Calculated properties

Crystal	Functional	Separation between the metal and substrate slabs [Å]
Ag(001) on HfO2(100) (polar orthorhombic hafnia structure)	r2SCAN+rVV10	2.09
Bi(0001) coating on TiO2-terminated BaTiO3(001)	r2SCAN+rVV10	2.62
Ag(001) coating on HfGeO4(001)	r2SCAN+rVV10	2.31
Ni(111) coating on YVO4(110)	r2SCAN+rVV10	1.49
Sc(0001) coating on LaOCl(001)	r2SCAN+rVV10	2.07
Pd(001) coating on SnO2(100)	r2SCAN+rVV10	1.63
Ga(010) coating on polar orthorhombic hafnia-structured ZrO2(100)	r2SCAN+rVV10	1.69
Ru(0001) coating on corundum-structured In2O3(0001)	r2SCAN+rVV10	2.31